Simulation summary

tetragonal Cu2CaGeTe4 (I-42m) by r2SCAN (remark: without LO-TO splitting) → top optical phonon 223 cm-1
tetragonal Ti2MoNi (P4/mmm) by HSE06 (remark: without LO-TO splitting) → top optical phonon 320 cm-1
orthorhombic BeZnSe2 (Pmc2_1) by PBEsol (remark: without LO-TO splitting) → top optical phonon 524 cm-1
trigonal SnSi5 (P3m1) by LDA (remark: without LO-TO splitting) → top optical phonon 494 cm-1